a BaPt₂Al₂(100) slab in P4/nmm (6.6 Å film) was studied in PBEsol+SOC (remark: doubtful), where its DOS within ~0.2 eV of E_F equals 0.430 states/eV per atom.
Within DFT (r2SCAN), Nb₂Fe in I4/mmm is found to have a DOS within ~0.2 eV of E_F of 0.670 states/eV per atom, a mean Fermi speed of 4.175 10⁵ m/s, a near-E_F spin polarization of 28.23 % and a max. atomic spin moment m_s of 2.082 Bohr magnetons.
Within DFT-PBEsol, the (110) surface of Ti2TaBi in P4/mmm (4.9 Å film) is found to have a DOS within ~0.2 eV of E_F of 1.611 states/eV per atom.
a LaCoNiP₂(100) slab in I4̄m2 (7.6 Å film) was studied in hybrid DFT (HSE06), where its DOS within ~0.2 eV of E_F equals 0.235 states/eV per atom, its near-E_F spin polarization equals 47.08 % and its max. atomic spin moment m_s equals 1.704 Bohr magnetons.
Within DFT (LDA), an YbCu₂Si₂(100) slab in I4/mmm (7.8 Å film) is found to have a DOS within ~0.2 eV of E_F of 0.355 states/eV per atom.
Within DFT-PBEsol, a Sc₃AsTe(100) slab in P2₁/m (12.8 Å film) is found to have a DOS within ~0.2 eV of E_F of 1.034 states/eV per atom.
The (100) surface of DyFe4Si2 in P42/mnm (10.4 Å film) was studied in DFT-PBEsol, where its DOS within ~0.2 eV of E_F equals 1.585 states/eV per atom, its near-E_F spin polarization equals -56.55 % and its max. atomic spin moment m_s equals 4.777 Bohr magnetons.
Within DFT (r2SCAN), a TaRuCo(101̄0) slab in P6₃/mmc (7.3 Å film) is found to have a DOS within ~0.2 eV of E_F of 0.475 states/eV per atom, a near-E_F spin polarization of -23.93 % and a max. atomic spin moment m_s of 1.443 Bohr magnetons.
Within DFT (r2SCAN), a film, in (112̄0) orientation, of LaYCu₂Si₂ (about 8 Å thick (on the ordered crystal's own axes), with Ag for the outermost Cu) is found to have a DOS within ~0.2 eV of E_F of 0.319 states/eV per atom.
The (001) surface of VPtB in Cmcm (5.8 Å film) was studied in hybrid DFT (HSE06), where its DOS within ~0.2 eV of E_F equals 0.423 states/eV per atom.
Within DFT-PBEsol, a ZrTaRu(110) slab in I4mm (11.3 Å film) is found to have a DOS within ~0.2 eV of E_F of 0.839 states/eV per atom.
Within r2SCAN+SOC, an Y₃RhGa₃Sn₂(101̄0) slab in P6̄2m (6.2 Å film) (remark: doubtful) is found to have a DOS within ~0.2 eV of E_F of 0.589 states/eV per atom.